At the DFT (PBE) level, ScVSiGe (space group Pm) (SL with (m, n) = (1, 1)) shows a mean nearest-neighbour (NN) distance of germanium for a coordination number of 9 of 2.659 Å and a mean nearest-neighbour (NN) distance of silicon for a coordination number of 9 of 2.651 Å.

According to DFT (PBE), Mg3In3Ge2 (space group Pm) has a mean nearest-neighbour (NN) distance of germanium for a coordination number of 9 of 2.969 Å.

At the DFT (PBE) level, Mg3In3SiGe (space group P1) (SL with (m, n) = (2, 2)) shows a mean nearest-neighbour (NN) distance of germanium for a coordination number of 9 of 2.958 Å.